Crystal  Symmetry  Case  Functional  Remark  Result
Mn3Ir(0001) surface  P63/mmc  8.0-Å-thick slab  GGA-PBE  doubtful  work function φ 4.99 eV
BaCuRuAs2  I-4m2  La substituting for Ba, 1 in 5  GGA-PBE  -  energy of substitution -0.10 eV
Pb2HfTiO6  P4mm  Ga substituting for Pb, 1 in 6  r2SCAN meta-GGA  -  cell spin magnetic moment 1 μ_B; largest local magnetic moment (spin contribution) 0.151 μ_B
sinoite (Si2N2O)  -  Ga dopant on a Si site, substitution level 1/12  GGA-PBE  -  cell parameter a 9.049 Å; cell length b 5.579 Å; c-axis length 4.943 Å; mean dopant–neighbour distance over the 4 closest atoms 1.884 Å; relative variation of the volume per atom 2.486 %